Simulation summary

Fe₄CoAs₄ in I4/m, tetragonal by r2SCAN meta-GGA => largest atomic magnetic moment 2.55 Bohr magnetons, μ_0M 1.01 T, absolute value of the spin polarization at E_F 28 %, magnetic energy difference ΔE = E_other − E_FM (lowest-energy other order) 11.3 meV per magnetic atom